DFT results

Sr3AsClBr2 (P4/mmm, #123) / MS-B86bl / mean electron mass: 0.44 m_e
HfFeIrTl (F-43m, #216) / MACE-MPA-0 (machine-learned potential) / shear modulus (Hill average): 56.54 GPa / Young's modulus (Hill average): 151.8 GPa / elastic constant C11: 192.4 GPa / elastic constant C12: 145.1 GPa / elastic constant C44: 99.86 GPa / Poisson's ratio (Hill average): 0.343
Sn3Ge8C (P3m1) / DFT (LDA) / lowest optical phonon at the zone centre (negative if imaginary): 31.98 cm⁻¹
Nb2C (P-3m1, #164), -3.6% strain along the [0001] axis, no transverse cell relaxation / rSCAN / density of states within about 0.2 eV of the Fermi level: 0.432 states/eV per atom / mean Fermi velocity: 3.383 10⁵ m/s / energy relative to the unstrained cell: 27.55 meV/atom / uniaxial stress, positive in tension: -17.59 GPa